Calculated properties

Task: estimate the LAK on r²SCAN geometries result for a Zn atom (neighbours O at 1.96, 2.03, 2.05 and 2.07 Å; H at 1.74 Å; nearest metal Zn at 2.74 Å; 1.74 Å from the defect) at interstitial H (charge 0; as H on metal; nearest metals Zn at 1.7 Å, In at 2.1 Å, Ga at 2.7 Å, Zn at 2.8 Å and Ga at 3.0 Å) in amorphous InGaZnO4 (cooled at 270 K/ps) (remark: a learned potential made the glass; the structure isn't a minimum in HSE06; this form is never the stable one in HSE06).
Answer: s-orbital spin population in the atom's PAW sphere -0.006 electrons, p-electron spin moment of the atom within its PAW sphere 0.000 electrons and n$_{d}$↑ − n$_{d}$↓ in the atom's PAW sphere 0.068 electrons